Computed values

Compound  Space group  Case  Functional  Density of electronic states g(E) within roughly 0.2 eV on either side of the Fermi level [states/eV per atom]  Fermi velocity averaged over the Fermi surface [10⁵ m/s]  Isotropically averaged Drude plasma energy [eV]  in-plane Drude plasma frequency [eV]  ω_p ∥ c [eV]  Product of resistivity and electron mean free path, averaged over directions [10⁻¹⁶ Ω m²]
SnZr2N  R3m, #160  constrained to the Ti2SnN lattice  DFT (r2SCAN)  0.274  7.448  5.477  6.344  3.081  13.08